At the r2SCAN+rVV10 level, PbTiO3 (perovskite) ((110)-oriented film under +2% biaxial strain, space group P1) (remark: not checked against measurements) shows a strain energy E_strain relative to the zero-stress cell of 87.7 meV per formula unit and an average in-plane stress (tensile positive) of 5.6 GPa.